formula; symmetry; case; theory; remark; result
α-cristobalite SiO2(101) with 4.9 single silanols per nm²; -; "F atom (in a molecule with no bond to the surface; bonded to H; accepting 2 H bonds from O, donating an H bond to O) of intact adsorbed HF, coverage 0.61 per nm²"; r2SCAN ΔSCF on r2SCAN+rVV10 geometries; its lab check passed, but had no case like this; F 1s BE (vs. E_vac of the adsorbate-free surface, one-point calibration to experiment) 692.52 eV
the gas-phase dissociative ionization e⁻ + ZnH(SiH3) → Zn(SiH3)⁺ + H + 2 e⁻; -; -; r2SCAN-D4//ωB97X-D3(BJ); not checked against measurements; Eth (thermochemical, 0 K) 10.20 eV
monoclinic hafnia; P21/c, monoclinic; point defect N_O, 3-fold Hf-coordinated O site, mean distance 2.08 Å, total magnetic moment 1 μB for q = +2 and 0 μB for q = +1, metastable configuration for q = +2; DD-r2SCAN; "one charge is never the lowest (negative U); such values missed their lab check"; PL band width W(0 K) for electron capture by the +2 state 0.59 eV
β-Si3N4; P63/m; interstitial As, with the pure elements as reservoirs; r2SCAN with HSE06 band edges; "a lower state may be missing; not checked against measurements"; "E_form (EF at midgap) 6.31 eV; equilibrium charge state for a mid-gap Fermi level 0.00 e"
the gas-phase dissociative electron attachment e⁻ + GeMe3(SiH3) → GeMe3⁻ + SiH3; -; -; ωB97M-V//ωB97X-D3(BJ); not checked against measurements; Eth (thermochemical, 0 K) 1.93 eV
substitutional N at the O site in amorphous InGaZnO4; -; charge +1, as N bonded to an O, with O bonded to Ga at 1.91 Å, In at 2.22 Å, and N bonded to Zn at 1.96 Å, In at 2.12 Å, In at 2.25 Å, In at 2.61 Å; r²SCAN; "a learned potential made the glass; the holes would rather be in the valence band"; "d_O-N 1.553 Å; highest harmonic wavenumber of the defect with the host atoms frozen 747 1/cm; net Bader charge of that oxygen atom -0.89 e; net Bader charge of that nitrogen atom -0.93 e"
CaTiO3 (perovskite); -; (110) film at +2% biaxial strain, space group Pna21, pseudocubic axes a ≤ b, single domain at 0 K and fixed strain; GGA-PBEsol; "the same calculation in r2SCAN+rVV10 missed its lab check; the cell is polar, so this may be a frozen ferroelectric's response; r2SCAN+rVV10 overestimates undoped CaTiO3's permittivity"; "average static dielectric constant 172; out-of-plane static dielectric constant 226; total (electronic + ionic) dielectric constant along a 225; static permittivity εb 225; static relative permittivity along the c axis 66.8"
monoclinic zirconium dioxide; P21/c, monoclinic; H_i-O_i, charge -1, atom: O with 1 H at 0.97 Å, 3 Zr at 2.19 to 2.38 Å and 6 O at 2.32 to 2.65 Å, part of the defect; r2SCAN ΔSCF; such values missed their lab check; "O 1s core-level binding energy shift relative to the average over O sites in the perfect crystal 0.84 eV; O 1s initial-state CLS vs. site-averaged O in the defect-free host 0.23 eV; final-state relaxation contribution to the O 1s BE shift from the perfect-lattice O site average 0.61 eV"
the gas-phase reaction GaMe2(NiPr2) → GaMe2(NHiPr) + propene; -; -; transition-state theory on ωB97M(2)//PBE0-D3(BJ); not checked against measurements; "log10 k∞ (s⁻¹) at 200 °C -17.6; log10 k∞ (s⁻¹) at 300 °C -12.2; log10 k∞ (s⁻¹) at 400 °C -8.4"
aqueous cleavage of the Si-H bond of Si(OH)-H on an edge of a ten-atom cage cut from silicon and capped with H, as on a (100) face (a cluster model of silicon) by F⁻; -; 3 added explicit waters, c(etchant) = 1 mol/L, along the associative path; LC-ωPBE-D3(BJ)/SMD//B3LYP-D4; this method missed its lab check; "ΔG‡(25 °C, largest rise from reactants or any earlier minimum) 92.8 kJ mol⁻¹; log10 of the reaction rate per bond in 1/s from the Eyring equation at 25 °C with 1 M etchant -3.5"
gaseous P(OH)3; -; name: trihydroxyphosphine; binary-encounter-Bethe (BEB) theory on Hartree-Fock orbitals with an ωB97M-V threshold; not checked against measurements; "electron-impact TICS at 10 eV 0.00957 Å²; electron-impact TICS at 12 eV 0.276 Å²; electron-impact TICS at 15 eV 0.706 Å²; electron-impact TICS at 20 eV 2.02 Å²; electron-impact TICS at 30 eV 4.51 Å²; electron-impact TICS at 50 eV 6.91 Å²"
gas-phase reaction SiH3(OSiMe3) → SiH3 + OSiMe3; -; -; a collision-limit estimate on CCSD(T)//PBE0-D3(BJ); not checked against measurements; "upper-bound log10 k(p→∞) at 200 °C, with k in s⁻¹ -41.1; upper-bound log10 k(p→∞) at 300 °C, with k in s⁻¹ -30.7; upper-bound log10 k(p→∞) at 400 °C, with k in s⁻¹ -23.3"
otherwise uncovered Si(001)-2×1 surface, one Sn atom buried just below the reacting site; -; reaction Cl* + H* → HCl(g) (recombinative desorption) at neighbouring atoms of two dimers in one row (Si-Cl and Si-H), in-plane supercell area 2.36 nm²; RPBE//r2SCAN+rVV10; not checked against measurements; reaction energy including product desorption 1.86 eV
transition state in the aqueous oxidation of the Si-H bond of Si(SiH3)3-H (a cluster model of silicon) by HOCl; -; "3 further explicit waters, etchant at 1 mol/L, one-step oxidation; at this point: Si-O forms, H-O forms, Si-H breaks, O-Cl breaks and 2 H transfers"; ωB97M-V/SMD//B3LYP-D4; -; "Wiberg bond index (WBI) for the Si-H bond to the departing group 0.59; central Si atomic charge (IAO) 0.02 e; IAO charge on the leaving H 0.04 e; Wiberg index for the partially formed Si-O bond 0.11"
a single N adatom on Ru(0001); -; -; transition-state theory on PBEsol with r2SCAN+rVV10's prefactor; the same calculation in r2SCAN+rVV10 missed its lab check on barriers; "k_hop per path along the easiest direction (T = 25 °C) 0.0016 s⁻¹; k_hop per path along the easiest direction (T = 100 °C) 2.5 s⁻¹; k_hop per path along the easiest direction (T = 250 °C) 11000 s⁻¹; k_hop per path along the easiest direction (T = 400 °C) 1.1e+06 s⁻¹"
gas-phase reaction IrCp(CO)(OH2) → IrCp(CO) + H2O; -; -; a collision-limit estimate on PBE0-D3(BJ); "not checked against measurements; a ground state's spin is unsure"; "upper-bound log10 k(p→∞) at 200 °C, with k in s⁻¹ 9.7; upper-bound log10 k(p→∞) at 300 °C, with k in s⁻¹ 11.0; upper-bound log10 k(p→∞) at 400 °C, with k in s⁻¹ 12.0"
antipolar orthorhombic Pbca HfO2 with 3.12% uncompensated O vacancies on the O sites; -; Hf32O62 periodic cell, no epitaxial constraint, relaxed lattice; r2SCAN+rVV10; -; "mean Bader charge on Hf atoms 2.65 e; mean Bader charge on O atoms -1.37 e"
Si-Si oxidation in the Si(OH)3-SiH3 silicon cluster model by H2O2(aq); -; 6 extra explicit H2O, [etchant] = 1 M, multistep oxidation, not the lowest path found; LC-ωPBE-D3(BJ)/SMD//B3LYP-D4; this method missed its lab check; ΔG‡(25 °C, largest rise from reactants or any earlier minimum) 116.9 kJ mol⁻¹
the reaction AlClI3* → AlClI2* + I* on Al/Co-terminated CoAl(110); -; -; r2SCAN+rVV10//rev-vdW-DF2; "this method puts whole depositions too far uphill; an adsorbate has partly split; the slab's lower magnetic state isn't used"; ΔEr (each adsorbed species calculated separately) -1.89 eV
exchange reaction MoF6(g) + AlH3(g) → MoHF5(g) + AlH2F(g); -; -; ωB97X-D3(BJ); -; "r(Mo–F) of the reacting bond in the first reactant 1.82 Å; Mayer bond order of the first reactant's reacting molybdenum–fluorine bond 0.97; Hirshfeld charge q_Mo in reactant 1 1.15 e; length of the reacting Al–H bond in the second reactant 1.59 Å; second-reactant Mayer bond order for the Al–H bond that undergoes reaction 0.95; Hirshfeld partial charge on the Al atom of the second reactant 0.49 e"
gaseous Ir(CO)(N2); -; name: carbonyl(dinitrogen)iridium; PBE0-D3(BJ)//ωB97X-D3(BJ); "not checked against measurements; includes a large, rough spin-orbit shift"; "EA_v 1.18 eV; electron affinity E(optimized neutral) − E(optimized anion) 1.57 eV; vertical electron detachment energy of the anion 1.93 eV"
bulk CoCl2; R-3m; etch reaction CoCl2(s) + 2 HCOOH(g) → Co(HCOO)2(g) + 2 HCl(g); rev-vdW-DF2//r2SCAN+rVV10; only r2SCAN+rVV10 has a lab check's verdict; total reaction energy per atom removed 2.44 eV
Hf0.5Zr0.5O2 (Pca2₁) doped with Ti at 6.25% of the cation sublattice; -; (111) epitaxial film, biaxial strain of -1%, alloy modelled by one Hf15Zr15Ti2O64 SQS, spatially uniform switching via a tetragonal structure; r²SCAN; "the same calculation in r2SCAN+rVV10 missed its lab check; real films switch at far lower fields"; "intrinsic coercive field from the maximum slope of the switching path, forward 12.0 MV/cm; backward-switching intrinsic Ec, from the steepest gradient of the energy–polarization path 11.0 MV/cm"
Pb_S defect in a free-standing 2H-WS2 monolayer; -; -; dielectric-dependent range-separated hybrid r2SCAN; -; "thermodynamically stable charge state with the Fermi level at mid-gap 0.00 e; most positive stable charge state 1 e; lowest stable charge state -1 e"
reaction Ti(N(CH3)2)4(g) + Si2Cl6(g) + H2(g) → TiSi2(s) + 4 CH3NCH2(g) + 6 HCl(g); -; -; rev-vdW-DF2; this method missed its lab check, putting depositions too far uphill; "ΔEel for the reaction 9.29 eV; free energy of reaction, ΔGr, at 200 °C and a partial pressure of 1 bar for each gas 3.78 eV; free energy of reaction, ΔGr, at 300 °C and a partial pressure of 1 bar for each gas 2.78 eV; free energy of reaction, ΔGr, at 400 °C and a partial pressure of 1 bar for each gas 1.78 eV"
Y-doped 180° (100) domain wall (Y on the Hf site) in the polar orthorhombic Pca2_1 phase of Hf0.5Zr0.5O2; -; with the tetragonal pattern reversed and the polar layers in register, cations ordered in planes that alternate along c, charge -1, defect at (0, 0, 0) of the non-polar parent's cell, one defect per 51 Å² of wall; r2SCAN+rVV10; -; "minimum bond length at Y in the minimum-energy configuration at the domain wall 2.15 Å; Bader charge of Y at its most stable site at the domain wall 2.24 e; minimum bond length at Y in the domain where the defect is lowest in energy 2.15 Å; q_Bader(Y) in the preferred domain 2.24 e"
amorphous In-Ga-Zn oxide (In:Ga:Zn = 2:2:1); -; Zn atom (bonded to 5 O at 1.96 to 2.23 Å), defect-free, quenched sample 3; LAK on r2SCAN geometries; "such values missed their lab check; a learned potential made the glass"; C_Q (e²qQ/h) of ⁶⁷Zn -14.0 MHz
zinc-blende cadmium telluride; -; point defect Au_Cd; DD-RSH-CAM; this method missed its lab check on levels; "zero-phonon line for electron capture in charge state 0 1.47 eV; E_rel (e⁻ capture at q = 0) 0.14 eV; peak emission energy Eem for electron capture at charge 0 (if radiative) 1.33 eV; PL band width W(300 K) for electron capture by the 0 state 0.20 eV"
diamond cubic Si; Fd-3m; interstitial Zn, charge +1, spin 1/2, about Td symmetry, nucleus: Zn with 10 Si at 2.47 to 2.77 Å, part of the defect and with the most spin; r2SCAN on HSE06 geometries; "probably depends on the cell's size; the isotropic part lacks core polarization"; "isotropic part of the zinc-67 hyperfine coupling 691 MHz; ⁶⁷Zn anisotropic hyperfine constant b (A∥ = a + 2b) 0.00 MHz"
gaseous ZnMe(NHtBu); -; name: (tert-butylamido)(methyl)zinc; B2GP-PLYP-D3(BJ)//ωB97X-D3(BJ); not checked against measurements; "first vertical ionization energy 7.85 eV; adiabatic ionization energy 7.64 eV"
bare TiN(100) surface; -; "reaction [C2H3O2]* + MoOCl4 → Cl* + [C2H3O2]MoOCl3* at a full inhibitor layer of acetic acid (bound by AcOH → C2H3O2* + ½ H2; 5.6 per nm²), in-plane cell area 1.78 nm²"; r2SCAN+rVV10; an unconfirmed saddle; "reacting Mo-O distance at the transition state 2.98 Å; reacting Cl-Ti distance at the transition state 2.50 Å; reacting Mo-Cl distance at the transition state 2.46 Å; reacting O-Ti distance at the transition state 2.36 Å"
isolated F⁰–Re⁰ atom pair; -; lowest state found, impact parameter b = 0, vs. Ecm; scalar-relativistic Hartree-Fock; "not checked against measurements; lacks spin-orbit coupling, which matters here"; "apsis of the collision at 1 eV 1.530 Å; apsis of the collision at 3 eV 1.470 Å; apsis of the collision at 10 eV 1.334 Å; apsis of the collision at 30 eV 1.136 Å; apsis of the collision at 100 eV 0.899 Å"